First-principles data

Task: estimate the r²SCAN result for a (21-31)-oriented surface of hexagonal Au5Sr in No. 191.
Answer: work function Φ 4.17 eV